Calculated properties

Q: What does DFT (LDA) give for ordered Sn0.375Si0.625 (No. 156)?
A: The density of states within about 0.2 eV of the Fermi energy is 0.074 states/eV per atom.

Q: What does DFT-PBEsol give for a freestanding sheet of TaS2 (tantalum disulfide)?
A: The density of states within about 0.2 eV of the Fermi energy is 0.734 states/eV per atom and the in-plane ⟨Y2D⟩ is 107.5 N/m.

Q: What does DFT-PBEsol give for MgNiH2 (No. 123) ((001)-plane biaxial strain: +3%, cell clamped out of plane) (remark: doubtful)?
A: The strain energy is 13.18 meV/atom and the average in-plane stress (σxx + σyy)/2 (tensile > 0) is 8.428 GPa.

Q: What does DFT-PBEsol give for Ga2AlP3 (No. 156) ((0001)-plane biaxial strain: +2%, cell clamped out of plane)?
A: The strain energy is 9.909 meV/atom and the average in-plane stress (σxx + σyy)/2 (tensile > 0) is 3.910 GPa.

Task: estimate the DFT-PBEsol result for ordered Zr0.5Ti0.5O2 (No. 65) (-0.8% biaxial strain parallel to (100)).
Answer: strain energy 2.515 meV/atom and average in-plane stress (σxx + σyy)/2 (tensile > 0) -4.385 GPa

Q: What does DFT-PBEsol give for PtNiSi2 (No. 26) (under uniaxial strain of +3.6% in the [010] direction)?
A: The density of states within about 0.2 eV of the Fermi energy is 0.287 states/eV per atom, the strain energy is 9.603 meV/atom and the applied uniaxial stress (σ > 0 for tension) is 6.097 GPa.

Q: What does DFT-PBE give for ordered CoGe0.4Si0.6 (No. 123)?
A: The magnetic moment per atom is 0.31 μB/atom.

Q: What does rigid-ion Morse (force field) give for Li2Ba2Mg2O5 (No. 164) (remark: without LO-TO splitting)?
A: The highest Γ-point phonon frequency is 720 cm^-1.

Task: estimate the DFT-r2SCAN result for Mg2OsH6 (Fm-3m) (+3% biaxial strain in the (111) plane).
Answer: computed minimum vertical band gap 3.687 eV

Task: estimate the SevenNet-0 (machine-learned potential) result for ZrVRuSi2 (No. 119).
Answer: elastic constant C44 52.38 GPa and ν (Hill average) 0.424

Q: What does PET-MAD-S 1.6+D3(BJ) (machine-learned potential) give for a freestanding sheet of ordered W0.5Mo0.5Se2?
A: The in-plane ⟨Y2D⟩ is 110.6 N/m.

Q: What does DFT-PBEsol give for hexagonal PtSn (-3% axial strain along [11-20] at fixed cross-section)?
A: The mean nearest-neighbour (NN) spacing is 2.712 Å, the minimum first-shell distance around Sn is 2.712 Å and the longest Sn–neighbour distance in the first coordination sphere is 2.713 Å.